First-principles data

(010)-oriented WMoO5 surface (No. 38), 5.6 Å film by r²SCAN → DOS near E_F (about ±0.2 eV) 0.262 states/eV per atom
PtSTe (No. 156) by RPBE → DOS near E_F (about ±0.2 eV) 0.259 states/eV per atom, average Fermi velocity 4.387 10⁵ m/s
(110)-oriented B2 FeAl surface, 8.0 Å film by PW91 → DOS near E_F (about ±0.2 eV) 0.926 states/eV per atom, spin polarization near E_F -55.19 %, largest atomic spin magnetic moment 1.909 μB
(10-10)-oriented NiAs-type VP surface, 8.0 Å film by r²SCAN → DOS near E_F (about ±0.2 eV) 0.914 states/eV per atom
Nb2WMo2 (No. 166) by PBEsol → DOS near E_F (about ±0.2 eV) 0.528 states/eV per atom
rock-salt ScN (Fm-3m) by PBE → DOS near E_F (about ±0.2 eV) 0.021 states/eV per atom
Cu2Al3, (0001) surface slab, about 10 Å thick, with Sn for the outermost Al by PBEsol (remark: doubtful) → DOS near E_F (about ±0.2 eV) 0.214 states/eV per atom
W (Pm-3n), (001) surface, 5.7 Å film by PBEsol (remark: doubtful) → DOS near E_F (about ±0.2 eV) 1.145 states/eV per atom
(110)-oriented VRuSi surface (No. 216), 4.0 Å film by PBEsol → DOS near E_F (about ±0.2 eV) 1.444 states/eV per atom
(10-10)-oriented TaN surface (No. 189), 6.0 Å film by r²SCAN → DOS near E_F (about ±0.2 eV) 0.378 states/eV per atom
Ac, (110) surface slab, about 10 Å thick, with Y for the outermost Ac by r²SCAN → DOS near E_F (about ±0.2 eV) 1.610 states/eV per atom
TiMoSi2 (Pmn21) by r²SCAN+rVV10 → DOS near E_F (about ±0.2 eV) 0.438 states/eV per atom
(110)-oriented Ni2MgSn surface (No. 225), 12.9 Å film by PBEsol → DOS near E_F (about ±0.2 eV) 0.505 states/eV per atom
rock-salt ZrN (Fm-3m) by BLYP → DOS near E_F (about ±0.2 eV) 0.339 states/eV per atom, average Fermi velocity 10.03 10⁵ m/s
(11-20)-oriented HfSe surface (No. 187), 3.5 Å film by r²SCAN → DOS near E_F (about ±0.2 eV) 1.154 states/eV per atom
LaOs2Si2 (I4/mmm), (100) surface, 4.2 Å film by WC → DOS near E_F (about ±0.2 eV) 1.093 states/eV per atom
SnCuO2 (No. 99) by PBE+D3(BJ)+U → DOS near E_F (about ±0.2 eV) 0.489 states/eV per atom
(110)-oriented Heusler ZrCo2Sn surface (No. 225), 6.6 Å film by r²SCAN+rVV10 → DOS near E_F (about ±0.2 eV) 0.613 states/eV per atom, spin polarization near E_F -16.91 %, largest atomic spin magnetic moment 1.213 μB
CrNbC2 (No. 187) by PBE → DOS near E_F (about ±0.2 eV) 0.581 states/eV per atom, average Fermi velocity 3.003 10⁵ m/s
(010)-oriented ordered NiGe0.5Si0.5 surface (No. 11), 8.4 Å film by LDA → DOS near E_F (about ±0.2 eV) 0.418 states/eV per atom
CoCu4 (C2/m), (100) surface, 11.0 Å film by PBEsol → DOS near E_F (about ±0.2 eV) 0.820 states/eV per atom, spin polarization near E_F -56.38 %, largest atomic spin magnetic moment 1.532 μB
(010)-oriented CoNiGeSi surface (No. 31), 15.8 Å film by r²SCAN → DOS near E_F (about ±0.2 eV) 0.598 states/eV per atom
(010)-oriented TiPdSi2 surface (No. 26), 14.3 Å film by PBEsol → DOS near E_F (about ±0.2 eV) 0.590 states/eV per atom
(010)-oriented ScVSiGe surface (No. 26), 10.1 Å film by PBEsol → DOS near E_F (about ±0.2 eV) 1.045 states/eV per atom
NiB (Cmcm), (001) surface, 8.9 Å film by r²SCAN → DOS near E_F (about ±0.2 eV) 0.262 states/eV per atom
TaMoN2 (P-3m1), (10-10) surface, 7.4 Å film by PBE → DOS near E_F (about ±0.2 eV) 0.432 states/eV per atom
SnBi (No. 119) by PBEsol → DOS near E_F (about ±0.2 eV) 0.512 states/eV per atom, average Fermi velocity 11.04 10⁵ m/s
WS2 (No. 31), 2D form, 2 layers by PBE+D3(BJ) → DOS near E_F (about ±0.2 eV) 0.259 states/eV per atom
(001)-oriented Co2Cu surface (No. 10), 18.2 Å film by r²SCAN → DOS near E_F (about ±0.2 eV) 0.656 states/eV per atom, spin polarization near E_F -56.68 %, largest atomic spin magnetic moment 1.964 μB
CoFe (No. 13) by PBE → DOS near E_F (about ±0.2 eV) 0.896 states/eV per atom, spin polarization near E_F -64.16 %, largest atomic spin magnetic moment 2.631 μB; vs experimental value: CoFe (Pm-3m): ordered moment 2.9 μB (for Fe, ordered alloy, neutron diffraction and magnetometer)
ferrite (Fe), (110) surface plane, 10.0 Å film by optB88-vdW → DOS near E_F (about ±0.2 eV) 1.165 states/eV per atom, spin polarization near E_F 8.44 %, largest atomic spin magnetic moment 2.620 μB
Mn2AlAs (No. 4) by r²SCAN → DOS near E_F (about ±0.2 eV) 0.506 states/eV per atom, spin polarization near E_F -17.22 %, largest atomic spin magnetic moment 2.633 μB